DFT results

Compound  Symmetry  Functional  Remark  ΔE_mix vs. Pca21 IrAsTe and Pca21 IrSbTe [meV/atom]
AsIr₂SbTe₂  No. 4  LDA  doubtful: it includes the strain energy of another functional's geometry  22.79
Ir4Sb3AsTe4  P1  PBEsol  -  17.04
Ir4SbAs3Te4  P1  r²SCAN  -  19.90